Calculated properties

hybrid DFT (HSE06) gives monoclinic Sr2CaTaO6 (P21/c) a calculated Eg of 0.37 eV.